First-principles data

## a single Ti adatom at a close-packed step of Ta(110)
transition-state theory on RPBE with PBEsol's prefactor results
remark: the same calculation in r2SCAN+rVV10 missed its lab check on barriers; functionals disagree on its spin
adatom jump rate per path on the terrace at 25 °C: 3.4e+08 s⁻¹
adatom jump rate per path on the terrace at 100 °C: 2e+09 s⁻¹
adatom jump rate per path on the terrace at 250 °C: 1.5e+10 s⁻¹
adatom jump rate per path on the terrace at 400 °C: 4.7e+10 s⁻¹

## V_N–O complex near the SiO$_{2}$/GaN(1$\bar{1}$00) interface, located in GaN, interface 1 at a distance of 0.5 Å
DFT (r2SCAN) results
remark: one site in one model; one charge is only metastable; the same calculation in HSE06 missed its lab check
(+1/0) charge transition level above the VBM of GaN: 2.54 eV

## H$_{3}$O⁺-mediated Si–O bond hydrolysis in Si(CH$_{3}$)(OH)$_{2}$–OSiH$_{3}$ (low-k SiCOH cluster model) in aqueous solution, no extra explicit waters, [etchant] = 1 mol/L, by an associative mechanism
DLPNO-CCSD(T)/CBS//B3LYP-D4 plus ωB97M-V/SMD solvation results
remark: this method missed its lab check; with so few waters the barrier may be far off
activation free energy at 25 °C (largest rise from the reactants or any earlier minimum): 70.9 kJ mol⁻¹
log10 of the reaction rate per bond in 1/s from the Eyring equation at 25 °C with 1 M etchant: 0.4

## cyclo[CCCHCH(O)CHCH]* + O* → cyclo[CCCHCCH(O)CH]* + OH* on Ir(100)
RPBE//rev-vdW-DF2 results
remark: not checked against measurements
reaction energy relative to isolated adsorbed species, without coadsorbate interactions: 0.97 eV

## CHNH* → CNH* + H* step on a θ-CuAl$_{2}$(101) slab with mixed Al/Cu termination
harmonic transition-state theory on r2SCAN+rVV10//rev-vdW-DF2 results
remark: the same calculation in rev-vdW-DF2 missed its lab check on barriers
200 °C forward rate constant, log10(k/s⁻¹): -2.7
300 °C forward rate constant, log10(k/s⁻¹): 0.1
400 °C forward rate constant, log10(k/s⁻¹): 2.1
common logarithm of the rate constant of the back reaction in s⁻¹ per site, at 300 °C and unit coverages: 4.2

## ZrN in Fm-3m, interstitial Ir
RPBE on r2SCAN geometries results
remark: not checked against measurements; it pushes an atom of N off its site
solution energy of Ir relative to bulk Ir: 8.17 eV

## the aqueous oxidation of the Si-Si bond of SiH-Si at a corner of a ten-atom cage cut from silicon and capped with H, as on a (111) face (a cluster model of silicon) by H2SO5, 3 further explicit waters, etchant at 1 mol/L, its parts already together, one-step oxidation
PBE0-D3(BJ)/SMD//B3LYP-D4 results
remark: this method missed its lab check; the change with temperature is unreliable
log10(k$_{Eyring}$/s⁻¹) per bond at 80 °C with 1 mol/L pre-associated etchant: -7.2
log10(k$_{Eyring}$/s⁻¹) per bond at 130 °C with 1 mol/L pre-associated etchant: -5.9

## SiCO glass without hydrogen (carbon content 9 at.%, represented by Si$_{42}$C$_{10}$O$_{64}$), reaction Si-O + HBr → Si-Br + H-O of one molecule with one Si-O bond, one site picked for a low-lying product, d(Si–O) = 1.67 Å, ∠Si–O–Si = 133°, attacked Si bound to 4 O, leaving O to 2 Si
rev-vdW-DF2 on r2SCAN+rVV10 geometries results
remark: barely checked against measurements; the glass is a bond-switching model; probably about 0.2 eV too low, to judge by coupled cluster on molecules
E(TS) − E(free molecule) − E(empty glass): 0.32 eV
activation energy relative to the molecule's lowest-energy state next to the bond: 0.82 eV

## elementary step MoO$_{2}$I$_{2}$* → MoOI$_{2}$* + O* on I-covered Mo(110) with 5.3 preadsorbed I atoms per nm², cell cross-section 1.12 nm^2
harmonic transition-state theory on RPBE//rev-vdW-DF2 results
remark: the layer rearranges into a higher form than its reference, and a lower one may exist; the barrier may be too high, as the path starts above the reactants' lowest state; may be too fast, as any rise to the separated fragments isn't counted
200 °C forward rate constant, log10(k/s⁻¹): 2.1
300 °C forward rate constant, log10(k/s⁻¹): 3.9
400 °C forward rate constant, log10(k/s⁻¹): 5.3

## Se-substituted tetragonal HfO$_{2}$ (P42/nmc) with Se on 1.56% of the anion sites, σ = 0, Hf$_{32}$O$_{63}$Se supercell
DFT-PBEsol results
remark: the same calculation in r2SCAN+rVV10 missed its lab check; the tetragonal cell is distorted, and is tetragonal only on average; the cell is held, and may deform if free
ε$_{r}$^S (static, mean): 26.9
minimum principal static dielectric constant (clamped, constant strain): 17.4
intermediate principal low-frequency dielectric constant at constant strain, ionic plus electronic: 27.5
maximum principal value of the clamped static dielectric tensor (constant strain): 36.0

## clean AlN(0001)-2×2 with Al adatoms, neutral Sc atom on Al's site, 1.00 nm² cell
HSE06-D3(BJ)//r2SCAN+rVV10 results
remark: r2SCAN+rVV10 missed its lab check; includes a rearrangement of the surface
E$_{seg}$(5→adatom) (negative = favourable): 0.76 eV

## the transition state in the aqueous cleavage of the Si-O bond of Si(CH3)2-O in the ring Si(CH3)2O(SiH2O)3 (a cluster model of a low-k organosilicate) by HF with H3O⁺, 3 further explicit waters, etchant at 1 mol/L, its parts already together, direct path with no adduct; at this point: Si-F forms, Si-O breaks and 3 H transfers
B3LYP-D4/C-PCM results
length of the Si–O bond to the leaving group: 1.938 Å
imaginary-mode frequency ν$_{i}$ (magnitude): 442 cm-1
length of the partially formed Si-F bond: 1.867 Å
angle between the forming bond and the leaving-group bond: 175 °

## monoclinic ZrO2 in P21/c, Cl on O's site next to interstitial F, charge -1, spin 1/2, on the O site with 3 Zr at a mean 2.09 Å, about C1 symmetry, nucleus: Zr with 7 O at 2.04 to 2.35 Å and 1 Cl at 3.26 Å, 4.01 Å from the atom with the most spin
PBEsol on HSE06 geometries results
remark: hardly checked against measurements for such a metal; the orbital term is left out, and may be large; the isotropic part lacks core polarization
anisotropic component (A∥ − A$_{iso}$)/2 of the ⁹¹Zr hyperfine tensor: 1.36 MHz

## wurtzite ZnO in P63mc, Tc on Zn's site, charge +2, spin 1/2, about Cs symmetry, nucleus: Tc with 5 O at 1.84 to 2.15 Å, part of the defect and with the most spin
hybrid DFT (HSE06) results
remark: not checked against measurements; the ground state is unsure; the sign means little, as η is near 1
e²qQ/h of ⁹⁹Tc: 70.5 MHz
quadrupole asymmetry parameter: 0.95

## non-crystalline La$_{2}$Si$_{2}$O$_{7}$, one He atom, lowest-energy site in one cell, centered 2.55 Å from the nearest atom of the pristine glass, shortest contact He–O 2.59 Å
PBE0-D3(BJ) on r2SCAN+rVV10 geometries results
remark: not checked against measurements; a learned potential made the glass
binding energy of the dissolved species in the host (free gas as zero, negative if bound): 0.05 eV

## In-Ga-Zn oxide (amorphous, 1:1:2 metal atomic ratio), In atom (bonded to 5 O; 3.01 Å from the defect) at interstitial H (charge -1; as H on metal; nearest metals Zn at 1.7 Å, Zn at 1.8 Å, Zn at 2.8 Å, Zn at 3.0 Å and In at 3.0 Å)
LAK on r2SCAN geometries results
remark: such values missed their lab check, which had only other elements; a learned potential made the glass; usually not the lowest form at this charge
¹¹⁵In nuclear quadrupole coupling constant (C_Q): 293 MHz

## gaseous CHCl=CHCl, name: (Z)-1,2-dichloroethylene
G0W0@ωB97X-D3(BJ)//ωB97X-D3(BJ) results
remark: not checked against measurements
binding energy of occupied level 10, counted from the highest, with levels of like energy grouped: 23.6 eV
binding energy of occupied level 11, counted from the highest, with levels of like energy grouped: 26.2 eV
binding energy of occupied level 12, counted from the highest, with levels of like energy grouped: 27.9 eV

## P-for-Mo substitution at the CSL interface of tetragonal MoSi$_{2}$(110) and TiN(111) (N-terminated), area per solute 0.71 nm², supercell with 4:9 surface cells, rotation angle 0.1°, in-plane strains in TiN of 0.9% and 0.6%
DFT-PBEsol results
remark: the same calculation in r2SCAN missed its lab check; an idealized interface, with no sites tried inside the TiN; the fracture surfaces are metastable
Rice-Wang change in cleavage work per impurity atom (negative when embrittling), impurity left on the MoSi$_{2}$ side of the cleaved interface: -3.37 eV

## the reaction NiCp(NO)* → Ni(Cp)* + NO* on Si-terminated NiSi2(111) precovered with 5.2 I per nm², 1.15 nm² cell
RPBE//rev-vdW-DF2 results
remark: it binds differently on the clean surface
difference in gas-referenced transition-state energy between the covered and clean surfaces (covered − clean): 1.56 eV

## As vacancy near the Al$_{2}$O$_{3}$/GaAs(001) interface with As termination, 6.5 Å into the GaAs from interface 1, the upper As-terminated (001) face of GaAs against Al2O3, at a site bonded to 4 Ga
hybrid DFT (HSE06) results
remark: one site in one model; a metastable level; the defect moves or rebonds away from this site; not converged with the cell's size; this method missed its lab check
(-1/-2) charge transition level above the VBM of GaAs: 1.08 eV
trap depth below the GaAs conduction band edge, -1/-2 transition: 0.16 eV
-1/-2 CTL referenced to the VBM of amorphous Al$_{2}$O$_{3}$: 5.02 eV
E$_{CBM}$(a-Al$_{2}$O$_{3}$) − ε(-1/-2): 0.42 eV
(-2/-3) charge transition level above the VBM of GaAs: 0.55 eV
trap depth below the GaAs conduction band edge, -2/-3 transition: 0.70 eV

## Sb(N(CH$_{3}$)$_{2}$)3(g) + O(g) → Sb(CH$_{3}$NCH$_{2}$)(N(CH$_{3}$)$_{2}$)2(g) + OH(g)
ωB97M-V//ωB97X-D3(BJ) results
Δ$_{r}$H(298 K): -55.2 kJ mol⁻¹
reaction free energy ΔG at 100 °C and 1 bar: -69.3 kJ mol⁻¹
reaction free energy ΔG at 200 °C and 1 bar: -73.3 kJ mol⁻¹
reaction free energy ΔG at 300 °C and 1 bar: -77.6 kJ mol⁻¹
reaction free energy ΔG at 400 °C and 1 bar: -81.9 kJ mol⁻¹

## a-InGaZnO$_{4}$ surface at a coverage of 6.9 OH/nm², band of the Si-H stretch of SiH2 bonded to N and O (the higher in wavenumber of 2 such; one mode per cell) at the reacting site before the step O-H* + O-SiH2(NHtBu)* → (O)2SiH2* + tBuNH2 (earlier: SiH2(NHtBu)2 binds at O-H and loses NHtBu as tBuNH2), supercell cross-section 1.2 nm²
r2SCAN+rVV10 results
remark: not checked against measurements; one small patch, and a learned potential made the glass
out-of-plane IR intensity per cell: 31 km/mol

## tetragonal SrTiO3 in I4/mcm, vanadium (V, which isn't a vacancy) on Ti's site, charge 0, spin 1/2, about C1 symmetry, nucleus: Ti with 6 O at 1.87 to 2.05 Å, 3.87 Å from the atom with the most spin, mean of 2 alike
PBEsol on HSE06 geometries results
remark: hardly checked against measurements for such a metal; some of the distortion may be the host's own
isotropic hyperfine parameter a for ⁴⁷Ti: 2.02 MHz
⁴⁷Ti anisotropic hyperfine coupling b (A∥ = a + 2b): 0.58 MHz

## interstitial F in amorphous In-Zn oxide (In:Zn = 1:5), at a site where it rests at charge -1 as a fluoride ion, with F bonded to Zn at 2.12 Å, Zn at 2.15 Å, Zn at 2.19 Å, Fermi level at the conduction band minimum, against ½F2
HSE06 (relaxed in HSE06) results
remark: a learned potential made the glass; not checked against measurements; one site in one model
defect formation energy, q = -1: -3.02 eV